Calculated properties

hydroxylated (101) face of α-cristobalite SiO2 with 4.9 OH nm⁻² present as single silanols, band of the bend of SH bonded to Hf (mixed with the torsion of OH bonded to Si; one mode per cell) at the reacting site after the step O-HfBr3* + H2S → O-HfBr2(SH)* + HBr (earlier: HfBr4 binds at O-H and loses Br as HBr), 1.6 nm² cell by HSE06-D3(BJ) (remark: not checked against measurements; the product may have lower forms) → infrared intensity (per cell, field normal to the surface) 0.5 km/mol
bare β-Si3N4(0001), band of the antisymmetric deformation of CH3 bonded to two Si (mixed with the antisymmetric deformation of CH3 bonded to N; the higher in wavenumber of 2 such; one mode per cell) at the reacting site after the step SiMe3(NMe2) → SiMe3* + NMe2*, 1.5 nm² cell by PBEsol (remark: not checked against measurements; the product may have lower forms; rough, from few k-points) → infrared intensity (per cell, summed over both in-plane directions) 19 km/mol
bare a-InGaZnO4 (amorphous InGaZnO4) surface, band of the Ga-C stretch of CH3 bonded to Ga (one mode per cell) at the reacting site before the step AlMe2* → AlMe* + Me* (earlier: AlMe3 monomer dissociates at its bond to Me), 1.2 nm² cell by r²SCAN+rVV10 (remark: not checked against measurements; one small patch, and a learned potential made the glass) → infrared intensity (per cell, field normal to the surface) 5.9 km/mol
otherwise H-covered Si(001)-2×1, band of the antisymmetric Si-H stretch of SiH3 bonded to Si (mixed with the antisymmetric Si-H stretch of SiH3 bonded to C; one mode per cell) at the reacting site after the step Si2H6(g) → SiH3* + SiH3* (at the two atoms of one dimer (bare Si and bare C)), 2.4 nm² cell by r²SCAN+rVV10 (remark: not checked against measurements; the product may have lower forms) → infrared intensity (per cell, field normal to the surface) 1.1 km/mol
4H-SiC(0001), with one OH on each top Si atom, band of the Si-O stretch of OH bonded to Si (the higher in wavenumber of 2 such; one mode per cell), 1.0 nm² cell by rev-vdW-DF2 (remark: not checked against measurements; an idealized termination) → infrared intensity (per cell, field normal to the surface) 350 km/mol
hydroxylated hexagonal La2O3(0001), with 10.0 OH per nm², band of the O-H stretch of OH bonded to three La (the higher in wavenumber of 2 such; one mode per cell) at the reacting site before the step O-H* + O-HfCl3* → (O)2HfCl2* + HCl (earlier: HfCl4 binds at O-H and loses Cl as HCl), 1.2 nm² cell by r²SCAN+rVV10 (remark: not checked against measurements; one of several forms of this termination) → infrared intensity (per cell, field normal to the surface) 11 km/mol
amorphous HfO2 surface with 6.7 OH groups per nm², band of the bend of OH bonded to two Hf (the 4th highest in wavenumber of 4 such; one mode per cell) at the reacting site before the step O-H* + HfCl4 → O-HfCl3* + HCl, 1.2 nm² cell by r²SCAN+rVV10 (remark: not checked against measurements; one small patch, and a learned potential made the glass; less sure, as it couples to atoms that were held) → infrared intensity (per cell, field normal to the surface) 26 km/mol
bare monoclinic ZrO2(-111), band of the umbrella of CH3 bonded to N (mixed with the antisymmetric deformation of CH3 bonded to N; antisymmetric deformation of CH3 bonded to Si; 2 modes per cell) at the reacting site after the step SiMe3(NMe2) → SiMe3* + NMe2*, 1.3 nm² cell by PBEsol (remark: not checked against measurements; the product may have lower forms; rough, from few k-points) → infrared intensity (per cell, summed over both in-plane directions) 5.3 km/mol
hydroxylated α-Al2O3(0001), with 15.3 bridging OH per nm², band of the O-H stretch of OH bonded to two Al (one mode per cell) at the reacting site before the step O-SiMe3* + TiCl4 → O-TiCl3* + SiMe3Cl (earlier: SiMe3(NMe2) binds at O-H and loses NMe2 as HNMe2), 1.4 nm² cell by rev-vdW-DF2 (remark: not checked against measurements) → infrared intensity (per cell, field normal to the surface) 4.2 km/mol
(2×1)-reconstructed Si0.25Ge0.75(001) surface terminated with hydrogen except at the reaction site, band of the symmetric Si-B stretch of BH2 bonded to two Si (one mode per cell) at the reacting site after the step B2H6(g) → BH3* + BH3(g) (at the two atoms of one dimer (bare Si and bare Si)), 2.5 nm² cell by PBEsol (remark: not checked against measurements; the product may have lower forms; rough, from few k-points) → infrared intensity (per cell, summed over both in-plane directions) 0.4 km/mol
clean Ir(111), band of the symmetric C-H stretch of CH3 bonded to Ga (2 modes per cell) at the reacting site after the step GaMe3 → GaMe2* + Me*, 1.0 nm² cell by PBEsol (remark: not checked against measurements; the product may have lower forms) → infrared intensity (per cell, field normal to the surface) 5.0 km/mol
Si0.5Ge0.5(100) dimer row with OH on Si and H on Ge in every dimer, alternating side to side, band of the Ge-H stretch of GeH bonded to Ge and two Si (one mode per cell) at the reacting site before the step O-H* + MoO2Cl2 → O-MoO2Cl* + HCl, 1.2 nm² cell by PBEsol (remark: not checked against measurements; one random arrangement of the alloy) → infrared intensity (per cell, field normal to the surface) 21 km/mol